amorphous In-Ga mixed oxide with a molar In-to-Ga ratio of 1:1, O atom (bonded to 1 In and 2 Ga; 2.69 Å from the defect) at an O vacancy holding two H (charge 0; as two H on metals; the missing O was bonded to 2 In and 2 Ga; nearest metals Ga at 2.2 Å, Ga at 2.2 Å, In at 2.3 Å, In at 2.8 Å and In at 3.4 Å) by HSE06 on r2SCAN geometries (remark: such values missed their lab check; a learned potential made the glass) → ¹⁷O quadrupole coupling C_Q (eQV_zz/h) 6.25 MHz